Calculated properties

Be2Zn2Te3Se (space group C2) by DFT-HSE06 -> mean distance from Te to its 4 nearest neighbours 2.544 Å, mean distance from Se to its 4 nearest neighbours 2.381 Å